Computed values

## hydroxylated wurtzite ZnO(0001) surface with 5.6 OH per nm² in bridge sites, surface Zn atom (bonded to 3 O, and to Cl of the adsorbate; 1.3 Å below the adsorbate-free surface's top heavy atom) beside reacted Si2Cl6 (split into Cl5Si2 (on O) and Cl (on Zn)), areal coverage of 0.92 per square nanometer
HSE06 ΔSCF on r2SCAN+rVV10 geometries results
remark: its lab check passed, but had no case like this; the slab has an unscreened polarization field; the slab's own field lowers the top's lines by roughly 0.2 eV against the substrate's; other products may be lower
ΔBE(Zn 2p3/2) vs. the substrate peak: 0.39 eV

## uncovered (0001) face of cobalt, Zn atom (bonded to 3 Co of the surface) of the adsorbed product of the step ZnEt* → Zn* + Et* (earlier: ZnEt2 dissociates at its bond to Et), areal coverage of 1.19 per square nanometer
RPBE ΔSCF on r2SCAN+rVV10 geometries results
remark: not checked against measurements; the product may have lower forms
work-function-corrected Zn 2p3/2 core-level shift relative to Zn bonded to 2 C in gaseous ZnEt2 (adsorbate-free surface Φ added): -2.21 eV